Relaxed structures from a DFT study of Ga on Hf's site near the interface of amorphous HfO2 on amorphous In3GaZn2O8

They can include metastable forms and reference structures, such as a clean host or a free molecule. Learned potentials proposed many of the starting structures, and made any amorphous part.

A periodic cell (Ga11Hf39In30O160Zn20, charge -1), relaxed in r2SCAN:
260
Lattice="11 0 0 0 11 0 0 0 26.6804" pbc="T T T"
In 1.698 9.247 0.239
O 4.304 5.738 0.306
O 5.011 0.028 0.506
Ga 0.827 4.077 0.741
O 3.448 8.26 0.711
In 9.604 1.83 0.95
O 10.504 5.397 0.911
Zn 5.053 1.893 1.07
O 0.379 7.791 1.117
O 6.987 5.303 1.435
Zn 6.888 7.397 1.415
O 7.393 9.647 1.466
O 8.835 7.338 1.573
In 9.6 9.384 1.789
O 0.577 2.605 1.914
In 4.855 9.511 1.94
O 0.694 10.216 1.896
In 1.885 0.953 1.957
O 1.932 5.047 1.982
In 3.657 6.506 2.104
Zn 7.207 0.427 2.239
In 8.875 5.27 2.343
O 3.564 2.169 2.416
Ga 0.725 6.458 2.392
O 9.219 0.401 2.481
O 6.422 2.285 2.505
Zn 5.923 4.123 2.481
O 9.141 3.204 2.775
O 5.376 7.615 2.761
O 3.125 10.418 2.928
Zn 3.024 3.805 3.301
O 2.108 7.346 3.277
O 4.598 5.03 3.481
O 5.788 10.722 3.526
O 10.505 5.932 3.662
In 1.534 9.255 3.699
Zn 4.239 0.859 3.828
O 10.262 9.095 3.888
Zn 7.743 2.435 3.975
In 0.004 3.39 3.993
O 0.69 1.285 4.276
O 7.899 5.63 4.252
In 9.954 0.129 4.527
In 5.788 6.593 4.682
In 9.253 7.383 4.692
O 1.868 3.962 4.804
O 7.298 8.12 4.863
O 8.021 0.708 4.962
In 6.653 9.973 5.314
O 3.506 1.359 5.487
O 7.094 3.113 5.7
O 9.83 3.68 5.665
O 3.851 6.929 5.664
O 1.859 9.316 5.755
Ga 8.127 4.669 5.878
In 1.55 1.161 6.242
In 2.643 5.271 6.238
O 4.76 9.734 6.31
O 6.366 5.549 6.4
O 10.669 0.054 6.545
Ga 3.374 8.49 6.516
O 9.952 7.932 6.565
Ga 4.282 0.435 6.901
Zn 5.552 3.616 6.889
In 7.683 1.442 6.997
Zn 0.348 9.194 7.009
O 7.48 10.363 7.206
O 5.605 1.585 7.399
O 3.885 4.269 7.518
O 8.865 5.324 7.474
O 1.059 5.545 7.505
In 10.62 3.99 7.705
O 2.757 0.307 7.895
O 0.9 2.268 7.95
Ga 9.227 7.056 7.974
O 9.146 2.328 8.117
Zn 6.486 6.066 8.233
O 2.89 8.115 8.256
In 10.37 0.585 8.626
O 6.423 4.072 8.816
O 7.635 7.569 8.789
O 0.534 9.765 8.892
Zn 1.526 6.753 9.001
In 7.069 9.658 9.088
O 10.464 7.017 9.334
Zn 5.489 1.319 9.406
Zn 2.198 1.939 9.355
In 2.674 9.803 9.536
In 4.412 4.496 9.572
O 5.006 10.408 9.581
O 7.355 1.231 9.717
O 9.1 10.038 9.749
O 4.052 2.471 9.846
In 8.091 3.368 9.819
O 10.115 4.24 9.844
O 5.425 6.418 9.894
O 2.753 5.691 10.233
Ga 10.546 8.801 10.344
O 10.499 1.179 10.612
O 2.379 0.484 10.741
O 1.395 8.014 10.701
Ga 9.88 5.931 10.857
In 3.919 7.218 11.117
O 6.673 9.115 11.121
In 7.197 7.128 11.155
In 8.558 0.523 11.283
O 1.739 2.967 11.272
O 8.11 5.264 11.263
O 9.312 7.702 11.478
In 10.677 3.014 11.649
O 3.599 9.171 11.585
Ga 5.208 10.152 11.568
O 8.574 2.661 11.823
Zn 0.866 0.418 11.933
In 3.707 1.944 11.878
O 4.158 4.108 12.075
In 2.113 4.848 12.086
O 10.956 9.72 12.114
O 5.567 0.92 12.191
O 10.923 5.174 12.237
O 5.522 6.819 12.583
In 1.476 8.337 12.775
Zn 8.205 4.155 13.013
O 8.122 10.653 13.061
O 2.758 6.613 13.162
Ga 5.071 5.152 13.261
O 10.994 1.56 13.356
O 2.827 0.946 13.517
In 9.472 8.979 13.487
O 5.296 9.878 13.632
O 6.512 4.191 13.787
O 10.883 7.399 13.846
O 1.402 4.04 13.982
Zn 5.987 8.107 14.025
O 7.861 7.803 14.052
Hf 6.5 0.447 14.19
Hf 10.994 5.53 14.443
Zn 3.528 10.301 14.393
Hf 1.597 2.167 14.559
O 9.396 4.287 14.57
O 2.336 8.754 14.675
Zn 10.083 0.777 15.038
O 4.368 5.305 14.988
O 5.368 1.962 15.059
O 10.897 10.014 15.181
Hf 3.175 6.954 15.347
O 8.196 0.653 15.371
Zn 8.204 6.841 15.614
O 4.894 8.018 15.65
Hf 5.928 3.913 15.756
O 1.476 5.909 15.871
O 2.888 2.686 16.049
O 0.441 1.885 16.15
O 5.893 10.766 16.122
O 9.897 6.083 16.234
O 2.905 10.915 16.188
O 7.638 2.94 16.391
O 6.883 5.574 16.393
Ga 9.052 4.217 16.513
Hf 1.257 9.626 16.609
Hf 4.336 1.288 16.786
O 7.57 8.018 17.061
Hf 5.757 8.994 17.219
Hf 7.753 1.009 17.298
O 2.455 7.893 17.268
O 4.948 3.389 17.384
O 10.811 4.102 17.444
O 10.741 8.254 17.487
Hf 1.61 3.079 17.59
Hf 0.503 6.355 17.646
O 9.376 10.672 17.654
O 8.469 4.682 18.238
O 5.888 1.257 18.305
O 9.093 1.993 18.413
Hf 6.928 6.038 18.402
O 5.206 7.404 18.393
Hf 8.962 8.805 18.354
O 1.163 10.64 18.411
O 3.204 1.919 18.513
O 4.39 9.942 18.476
O 1.922 4.931 18.618
O 7.139 10.017 18.58
O 0.728 2.1 19.127
Hf 10.355 0.519 19.269
Hf 3.495 8.167 19.315
Hf 5.141 3.012 19.413
Hf 9.905 3.647 19.406
O 5.886 4.865 19.513
O 10.573 5.835 19.493
O 8.24 7.182 19.504
O 1.41 7.655 19.715
Hf 2.402 0.683 19.977
O 9.898 9.471 20.046
Hf 5.843 10.742 20.027
O 6.704 2.392 20.51
O 3.545 6.521 20.531
O 4.391 1.068 20.633
Hf 1.463 5.682 20.554
O 8.619 4.479 20.734
O 2.632 9.699 20.674
O 9.717 1.91 20.781
O 5.003 9.053 20.864
O 0.576 0.155 20.984
O 0.361 3.97 21.041
O 4.156 3.68 21.113
Hf 9.232 6.324 21.131
Hf 0.643 9.041 21.163
O 7.223 10.667 21.439
O 2.22 1.904 21.661
O 0.041 6.955 21.861
Hf 7.407 3.437 21.979
Hf 0.253 2.13 22.062
Hf 4.35 5.487 22.116
O 7.976 7.606 22.09
O 6.359 5.17 22.405
O 2.218 5.622 22.468
Hf 3.852 9.14 22.544
Hf 4.059 2.152 22.601
Hf 8.157 9.522 22.662
O 1.913 8.551 22.79
O 10.176 9.389 22.801
O 4.152 0.037 23.075
O 8.825 5.369 23.081
O 4.731 7.364 23.22
O 6.109 2.34 23.262
O 8.804 2.614 23.306
O 3.991 4.069 23.582
O 0.563 0.659 23.721
O 0.366 3.234 23.809
Hf 7.228 6.567 23.789
Hf 1.311 6.837 23.765
O 7.236 8.631 24.267
O 8.565 10.912 24.267
O 3.155 1.839 24.522
Hf 9.668 4.203 24.545
Hf 7.456 1.715 24.691
Hf 10.468 10.239 24.679
O 3.703 9.207 24.838
O 6.091 0.168 24.919
O 10.906 5.897 24.888
O 5.724 5.807 24.996
O 2.77 6.298 25.013
Hf 4.088 0.128 25.23
O 0.551 8.492 25.226
Hf 1.125 1.894 25.253
O 8.008 3.504 25.531
O 8.383 6.249 25.491
Hf 3.832 4.316 25.551
Hf 4.442 7.385 25.565
Hf 7.256 9.88 26.064
O 10.801 0.566 26.197
O 10.572 3.129 26.207
O 9.262 9.138 26.214
O 5.267 3.134 26.307
O 2.146 3.509 26.26
Zn 6.719 4.7 26.31
Hf 10.017 7.106 26.337
O 2.35 0.314 26.489
O 5.999 8.293 26.557
O 7.883 0.956 26.659

A periodic cell (Ga11Hf39In30O160Zn20, charge +2, net moment 1 μB), relaxed in r2SCAN:
260
Lattice="11 0 0 0 11 0 0 0 26.6804" pbc="T T T"
O 4.371 5.735 0.314
In 1.734 9.228 0.26
O 5.079 0.012 0.513
Ga 0.84 4.068 0.742
O 3.493 8.253 0.712
In 9.643 1.812 0.942
O 10.507 5.375 0.911
Zn 5.041 1.875 1.08
O 0.413 7.761 1.118
O 7.023 5.292 1.405
Zn 6.908 7.377 1.415
O 7.432 9.638 1.464
O 8.853 7.324 1.554
In 9.622 9.374 1.783
O 0.584 2.59 1.912
In 4.858 9.5 1.946
O 0.699 10.197 1.9
In 1.891 0.935 1.952
O 1.943 5.046 1.978
In 3.656 6.503 2.087
Zn 7.203 0.427 2.184
In 8.886 5.251 2.346
O 3.565 2.147 2.424
Zn 5.913 4.121 2.409
Ga 0.731 6.442 2.415
O 9.214 0.395 2.476
O 6.427 2.275 2.497
O 9.143 3.189 2.792
O 5.396 7.602 2.753
O 3.126 10.399 2.93
Zn 3.023 3.795 3.28
O 2.117 7.332 3.298
O 4.604 5.016 3.46
O 5.792 10.714 3.513
O 10.485 5.932 3.671
In 1.53 9.243 3.706
Zn 4.228 0.84 3.84
O 10.242 9.079 3.889
Zn 7.721 2.402 3.96
In 10.998 3.345 3.986
O 0.671 1.256 4.284
O 7.867 5.612 4.266
In 9.924 0.112 4.519
In 5.748 6.565 4.653
In 9.225 7.378 4.691
O 1.851 3.959 4.776
O 7.989 0.694 4.965
O 7.253 8.064 4.956
In 6.614 9.943 5.305
O 3.48 1.35 5.493
O 7.055 3.094 5.713
O 9.803 3.632 5.662
O 3.834 6.928 5.69
Ga 8.136 4.62 5.842
O 1.832 9.332 5.766
In 1.518 1.108 6.245
In 2.606 5.277 6.188
O 4.725 9.734 6.33
O 6.251 5.456 6.394
O 10.616 0.029 6.545
Ga 3.337 8.491 6.536
O 9.913 7.911 6.574
Ga 4.25 0.437 6.91
Zn 5.524 3.605 6.876
In 7.644 1.41 6.984
Zn 0.307 9.174 7
O 7.409 10.355 7.212
O 5.556 1.628 7.413
O 8.795 5.31 7.441
O 3.858 4.261 7.494
O 1.042 5.481 7.497
In 10.563 3.955 7.699
O 2.733 0.309 7.919
O 0.83 2.232 7.941
Ga 9.142 7.04 7.96
O 9.066 2.317 8.13
Zn 6.361 6.058 8.209
O 2.801 8.11 8.268
In 10.316 0.573 8.608
O 6.314 4.084 8.824
O 7.528 7.543 8.763
O 0.491 9.758 8.889
Zn 1.452 6.733 8.977
In 7.013 9.662 9.102
O 10.405 6.981 9.305
Zn 5.407 1.327 9.436
Zn 2.113 1.941 9.372
In 2.636 9.812 9.543
In 4.299 4.479 9.609
O 4.986 10.4 9.592
O 7.274 1.186 9.73
In 7.978 3.339 9.802
O 10.006 4.231 9.819
O 5.256 6.445 9.845
O 9.046 10.004 9.756
O 3.968 2.452 9.88
O 2.619 5.676 10.234
Ga 10.498 8.775 10.273
O 10.407 1.147 10.596
O 2.287 0.469 10.773
Ga 9.772 5.871 10.836
O 1.266 8.018 10.762
In 6.985 7.07 11.038
O 1.625 2.982 11.175
O 7.962 5.247 11.209
In 3.738 7.207 11.152
O 6.673 9.13 11.201
In 8.487 0.51 11.287
O 9.171 7.636 11.346
In 10.572 3.011 11.584
O 3.555 9.186 11.552
Ga 5.154 10.156 11.574
O 8.45 2.668 11.824
Zn 0.76 0.371 11.922
In 3.533 1.958 11.934
O 4.037 4.115 12.05
In 1.982 4.82 12.103
O 5.436 0.94 12.244
O 10.781 9.69 12.229
O 10.784 5.139 12.271
O 5.392 6.773 12.56
Zn 7.947 4.194 12.948
In 1.223 8.225 12.85
O 2.645 6.635 13.137
O 10.78 1.597 13.242
In 9.131 8.666 13.161
O 8.176 10.671 13.155
Ga 4.933 5.119 13.277
O 2.559 1.046 13.58
O 5.2 9.915 13.663
O 1.347 3.938 13.949
O 6.288 4.05 13.859
O 10.651 7.298 13.954
Zn 5.828 8.098 13.983
O 7.654 7.676 14.083
Hf 6.341 0.526 14.234
Zn 3.346 10.368 14.271
Zn 9.704 0.478 14.427
O 8.907 4.771 14.563
Hf 10.906 5.346 14.556
Hf 1.175 2.059 14.734
O 2.141 8.816 14.669
O 4.214 5.32 14.996
O 5.138 1.929 15.167
O 8.098 0.845 15.342
Hf 3.101 7.047 15.336
O 0.389 0.14 15.457
Zn 8.203 6.608 15.545
O 10.61 3.26 15.735
O 4.856 8.024 15.669
Hf 5.669 3.958 15.838
O 1.457 5.977 15.832
O 5.961 10.764 16.149
O 3.14 10.659 16.236
O 2.457 2.274 16.265
Ga 8.917 3.822 16.278
O 6.701 5.576 16.412
O 9.981 6.134 16.44
O 7.325 2.928 16.542
Hf 1.326 9.804 16.666
Hf 4.325 1.108 16.886
O 7.648 7.993 17.01
Hf 5.832 8.962 17.176
Hf 7.805 0.982 17.323
O 2.522 7.871 17.285
O 4.462 3.487 17.414
O 10.859 8.398 17.354
O 0.41 4.209 17.6
O 9.488 10.728 17.622
Hf 0.734 6.525 17.692
Hf 2.254 3.332 17.927
O 8.819 4.793 17.867
O 9.267 2.11 18.233
O 5.952 1.287 18.3
Hf 7.024 6.118 18.327
Hf 9.056 8.843 18.295
O 5.351 7.42 18.452
O 4.516 9.948 18.483
O 7.252 10.056 18.524
O 1.321 10.707 18.461
O 3.422 1.791 18.696
O 2.247 5.23 18.748
O 0.957 2.181 19.101
Hf 10.512 0.598 19.212
Hf 10.165 3.698 19.309
O 6.097 4.752 19.271
O 8.387 7.205 19.444
Hf 3.613 8.191 19.372
Hf 5.284 2.971 19.464
O 10.721 5.881 19.458
O 1.499 7.733 19.707
O 10.037 9.519 19.96
Hf 5.945 10.723 20.044
Hf 2.516 0.683 20.132
O 6.869 2.38 20.494
O 8.684 4.501 20.491
O 9.856 1.994 20.663
Hf 1.554 5.796 20.651
O 3.65 6.617 20.657
O 2.724 9.712 20.724
O 4.548 1.045 20.756
O 5.092 9.064 20.884
O 0.639 0.205 21.003
O 0.477 4.027 21.015
O 4.305 3.701 21.105
Hf 9.326 6.305 21.069
Hf 0.7 9.085 21.182
O 7.357 10.64 21.407
O 2.314 1.953 21.733
O 0.12 6.98 21.847
Hf 7.605 3.466 21.933
Hf 0.316 2.167 22.077
O 8.088 7.573 22.066
Hf 4.433 5.492 22.203
O 6.451 5.165 22.332
O 2.292 5.627 22.532
Hf 3.927 9.127 22.587
Hf 4.187 2.152 22.652
Hf 8.238 9.486 22.657
O 1.985 8.556 22.804
O 10.255 9.392 22.783
O 8.895 5.257 22.958
O 4.192 0.032 23.112
O 6.251 2.362 23.204
O 8.968 2.566 23.247
O 4.839 7.354 23.248
O 4.081 4.053 23.613
O 0.617 0.674 23.715
O 0.473 3.262 23.811
Hf 7.299 6.535 23.751
Hf 1.384 6.861 23.818
O 7.301 8.596 24.249
O 8.634 10.876 24.255
Hf 9.746 4.207 24.535
Hf 7.556 1.681 24.633
O 3.251 1.846 24.569
Hf 10.539 10.239 24.682
O 3.784 9.182 24.839
O 6.154 0.174 24.905
O 10.973 5.892 24.892
O 5.803 5.787 24.979
O 2.837 6.295 25.041
O 0.608 8.486 25.232
Hf 4.145 0.108 25.254
Hf 1.192 1.893 25.253
O 8.056 3.48 25.448
O 8.481 6.178 25.401
Hf 3.866 4.302 25.586
Hf 4.529 7.366 25.568
Hf 7.311 9.868 26.043
O 10.864 0.556 26.195
O 10.609 3.112 26.188
O 9.31 9.121 26.206
O 2.183 3.499 26.29
Zn 6.779 4.651 26.283
Hf 10.055 7.091 26.339
O 5.302 3.157 26.371
O 2.4 0.286 26.499
O 7.942 0.94 26.638
O 6.066 8.286 26.553

A periodic cell (Ga11Hf39In30O160Zn20, charge +3), relaxed in r2SCAN:
260
Lattice="11 0 0 0 11 0 0 0 26.6804" pbc="T T T"
O 7.911 0.919 0.002
O 4.374 5.714 0.318
In 1.735 9.232 0.269
O 5.083 10.991 0.522
Ga 0.846 4.062 0.741
O 3.485 8.237 0.723
In 9.642 1.807 0.944
O 10.516 5.376 0.906
Zn 5.028 1.868 1.061
O 0.394 7.77 1.128
O 7.014 5.29 1.411
Zn 6.919 7.384 1.446
O 7.446 9.6 1.479
O 8.856 7.314 1.582
In 9.663 9.359 1.788
O 0.578 2.595 1.913
O 0.736 10.184 1.933
In 1.883 0.937 2.015
O 1.944 5.023 1.998
In 4.847 9.482 1.959
Zn 7.207 0.415 2.127
In 3.671 6.476 2.094
In 8.89 5.234 2.333
O 3.569 2.15 2.417
Zn 5.926 4.103 2.427
Ga 0.743 6.439 2.408
O 9.222 0.371 2.47
O 6.413 2.245 2.503
O 9.134 3.172 2.776
O 5.398 7.589 2.768
O 3.154 10.4 2.975
Zn 3.028 3.783 3.313
O 2.135 7.311 3.296
O 4.612 4.995 3.474
O 5.839 10.696 3.502
O 10.513 5.886 3.666
Zn 4.305 0.861 3.804
In 1.582 9.217 3.754
O 10.29 9.069 3.896
Zn 7.734 2.367 3.951
In 10.994 3.386 3.968
O 0.71 1.271 4.24
O 7.892 5.612 4.238
In 9.976 0.11 4.511
In 5.778 6.554 4.664
In 9.253 7.365 4.673
O 1.866 3.877 4.84
O 7.287 8.06 4.947
O 8.04 0.674 4.971
In 6.669 9.938 5.319
O 3.559 1.386 5.455
O 7.078 3.073 5.684
O 9.81 3.629 5.657
O 3.882 6.882 5.744
Ga 8.13 4.626 5.827
O 1.9 9.204 5.819
In 1.578 1.29 6.193
In 2.64 5.237 6.225
O 4.768 9.725 6.338
O 6.307 5.437 6.375
O 10.725 0.08 6.524
O 9.937 7.963 6.539
Ga 3.422 8.443 6.597
Ga 4.296 0.444 6.866
Zn 5.54 3.578 6.851
In 7.689 1.427 6.975
Zn 0.34 9.209 6.973
O 7.453 10.372 7.237
O 5.606 1.601 7.43
O 8.828 5.352 7.408
O 3.868 4.185 7.504
O 1.049 5.526 7.491
In 10.559 3.993 7.69
O 2.76 0.376 7.853
O 0.878 2.313 7.921
Ga 9.17 7.091 7.915
O 9.103 2.321 8.14
Zn 6.496 6.032 8.178
O 2.985 8.086 8.406
In 10.378 0.598 8.578
O 7.579 7.568 8.743
O 6.398 4.067 8.809
O 0.55 9.751 8.883
Zn 1.424 6.701 8.999
In 7.075 9.647 9.123
Zn 2.168 2.039 9.337
O 10.417 7.028 9.276
Zn 5.468 1.311 9.438
In 2.683 9.929 9.449
In 4.402 4.448 9.569
O 5.011 10.395 9.598
O 7.32 1.265 9.84
O 10.021 4.268 9.816
O 5.381 6.402 9.794
O 9.093 10.065 9.753
O 4.031 2.446 9.897
In 8.025 3.353 9.862
O 2.711 5.633 10.187
Ga 10.533 8.804 10.273
O 10.491 1.221 10.547
O 2.318 0.526 10.698
In 3.774 7.351 10.7
O 1.307 7.878 10.749
Ga 9.784 5.934 10.791
O 1.681 3.011 11.165
In 6.983 7.059 11.162
O 6.658 9.107 11.194
In 8.61 0.573 11.318
O 8.015 5.275 11.278
O 9.181 7.687 11.326
O 3.504 9.187 11.524
In 10.651 3.063 11.608
Ga 5.144 10.135 11.585
Zn 0.842 0.388 11.884
In 3.574 1.951 11.94
O 8.563 2.743 11.922
O 4.092 4.069 12.118
In 2.092 4.83 12.071
O 10.857 9.687 12.074
O 5.431 0.917 12.244
O 10.865 5.247 12.181
O 5.18 6.824 12.49
In 1.318 8.299 12.809
O 10.776 1.446 13.126
Zn 8.143 4.285 13.072
In 9.115 8.75 13.136
O 8.18 10.704 13.143
Ga 4.97 5.159 13.282
O 2.197 6.444 13.442
O 2.512 0.924 13.477
O 5.186 9.867 13.626
O 1.18 3.835 13.91
O 6.452 4.288 13.892
O 7.622 7.558 13.914
O 10.623 7.514 13.965
Zn 5.782 8.039 13.985
Hf 6.302 0.482 14.224
Hf 0.117 5.59 14.304
Zn 3.367 10.331 14.311
Zn 9.647 0.697 14.584
Hf 1.134 1.954 14.7
O 2.212 8.765 14.68
O 9.264 4.893 14.785
O 4.216 5.31 14.992
O 5.202 2.007 15.084
O 7.971 0.609 15.43
Hf 3.06 6.979 15.415
O 0.396 10.957 15.355
O 10.303 2.382 15.542
Zn 8.134 6.601 15.51
O 4.804 8.015 15.662
Hf 5.802 3.979 15.844
O 1.288 5.999 15.938
O 5.737 10.777 16.095
O 2.418 2.369 16.182
O 3.067 10.762 16.228
Ga 9.304 3.663 16.398
O 6.657 5.671 16.434
O 7.506 2.999 16.481
Hf 1.321 9.78 16.64
Hf 4.282 1.245 16.812
O 7.561 8.099 16.934
O 9.57 6.261 17.174
Hf 5.738 9.032 17.159
O 4.513 3.472 17.336
O 2.517 7.85 17.332
O 10.831 8.383 17.313
Hf 7.783 1.044 17.368
O 0.163 4.107 17.492
O 8.879 5.07 17.732
O 9.432 10.754 17.668
Hf 0.674 6.534 17.829
Hf 2.058 3.358 17.872
O 5.901 1.331 18.238
Hf 9.015 8.813 18.243
O 9.231 2.19 18.266
Hf 6.916 6.213 18.342
O 1.267 10.723 18.441
O 5.29 7.459 18.453
O 4.437 9.957 18.524
O 7.182 10.095 18.502
O 3.336 1.869 18.647
O 2.175 5.191 18.761
O 0.89 2.193 19.107
Hf 10.473 0.576 19.231
O 6.084 4.754 19.229
Hf 5.212 2.994 19.423
Hf 10.198 3.693 19.4
Hf 3.552 8.195 19.375
O 10.694 5.827 19.548
O 8.312 7.243 19.469
O 1.433 7.692 19.699
O 10.015 9.487 19.932
Hf 5.904 10.718 20.045
Hf 2.493 0.674 20.076
O 6.803 2.377 20.463
O 8.647 4.495 20.478
O 4.498 1.052 20.707
O 9.829 1.978 20.701
Hf 1.539 5.768 20.703
O 3.605 6.617 20.673
O 2.675 9.692 20.71
O 5.068 9.066 20.902
O 0.617 0.184 20.995
O 4.272 3.712 21.098
O 0.49 3.981 21.062
Hf 9.269 6.309 21.09
Hf 0.653 9.073 21.188
O 7.325 10.645 21.407
O 2.293 1.917 21.713
Hf 7.567 3.437 21.91
O 0.086 6.961 21.871
Hf 0.309 2.114 22.105
O 8.049 7.582 22.091
Hf 4.418 5.487 22.211
O 6.436 5.156 22.322
Hf 4.154 2.143 22.632
O 2.278 5.615 22.569
Hf 3.899 9.118 22.587
Hf 8.193 9.498 22.673
O 1.953 8.548 22.805
O 10.213 9.399 22.783
O 8.871 5.255 22.965
O 4.183 0.023 23.103
O 6.226 2.347 23.198
O 8.922 2.56 23.259
O 4.816 7.349 23.259
O 4.067 4.038 23.608
O 0.609 0.646 23.732
O 0.452 3.228 23.823
Hf 7.276 6.528 23.759
Hf 1.367 6.861 23.839
O 7.265 8.593 24.268
O 8.605 10.877 24.281
Hf 9.731 4.182 24.53
Hf 7.516 1.689 24.645
O 3.228 1.831 24.555
Hf 10.514 10.223 24.694
O 3.763 9.176 24.847
O 6.135 0.167 24.912
O 10.949 5.878 24.889
O 5.779 5.77 24.974
O 2.822 6.293 25.066
O 0.591 8.475 25.244
Hf 4.13 0.103 25.25
Hf 1.187 1.873 25.274
O 8.454 6.181 25.417
O 8.053 3.466 25.481
Hf 3.865 4.29 25.581
Hf 4.514 7.36 25.575
Hf 7.293 9.853 26.044
O 10.849 0.534 26.21
O 10.605 3.101 26.194
O 9.294 9.105 26.213
O 5.308 3.128 26.338
O 2.181 3.49 26.286
Zn 6.77 4.657 26.287
Hf 10.046 7.078 26.334
O 2.398 0.289 26.513
O 6.057 8.271 26.579
